Simulation summary

crystal	case	functional	hole effective mass (harmonic mean over directions) [m0]
α-mercury sulfide	under 1 GPa pressure	PBEsol+D3(BJ)	1.118
ScGeBiTe4	nanosheet	GLLB-SC	0.455